Computed values

Q: What does DFT (r2SCAN) give for tetragonal ScZr (P4/mmm)?
A: The total magnetic moment per atom is 0.00 μB per atom.

Q: What does r2SCAN+rVV10 give for orthorhombic NaZr2Pt3 (Cmcm) (spin-unpolarized)?
A: The mass per unit volume is 11.21 g/cm^3, the cohesive energy of the solid is 6.07 eV/atom and the electronic density of states at the Fermi level N(E_F) is 0.379 per eV per atom.

Task: estimate the VASP (PBEsol) result for a 4H-SiC sample with 10^17 boron impurity atoms per cubic centimeter, grown at an anion share of 1 and a temperature of 1200 °C.
Answer: log10 of the hole concentration in cm⁻³ 16.73, acceptor level E_A 0.160 eV and dopant supersaturation -0.547 eV

Q: What does hybrid DFT (HSE06) give for tetragonal Rb2TeBr6?
A: The theoretical E_g^dir is 2.85 eV.

Task: estimate the r2SCAN+rVV10 result for orthorhombic PbCu2SiS4 (Pmn21).
Answer: formation energy per atom -0.56 eV/atom

Q: What does r2SCAN+rVV10 give for orthorhombic NbVO5 (Pnma)?
A: The total magnetic moment per atom is 0.00 μB per atom.

Task: estimate the VASP (PBEsol, Makov-Payne) result for threefold-coordinated oxygen vacancy adjacent to Sc and La in polar HfO2 at Δμ(O) = −2 eV (remark: Fermi level 2 eV below the conduction edge).
Answer: defect formation energy 2.35 eV

Task: estimate the G0W0@r2SCAN result for Ag2ZnSiO4 (I-4).
Answer: theoretical G₀W₀ gap 2.39 eV

Q: What does DFT (r2SCAN) give for tetragonal V2Si (I422)?
A: The formation energy per atom is -0.45 eV/atom.

Task: estimate the DFT (r2SCAN) result for LaLu7Ir8 (P4/mmm).
Answer: mass per unit volume 15.81 g/cm^3, energy above the convex hull of competing phases 33 meV atom⁻¹, cohesive energy of the solid 6.66 eV/atom and electronic density of states at the Fermi level N(E_F) 0.28 per eV per atom

Q: What does r2SCAN+U give for orthorhombic perovskite BaCeO3 (Pnma)?
A: The formation energy per atom is -3.49 eV/atom.
In the lab, it shows a formation enthalpy of -1686.5 kJ/mol, or -3.4959 eV/atom (298.15 K, calorimetry).

Q: What does a fit to the RPA's screening (on r2SCAN's bands) give for tetragonal KMg2InCl6 (P4/mmm)?
A: The range-separation parameter of the model dielectric function is 1.26 Å⁻¹.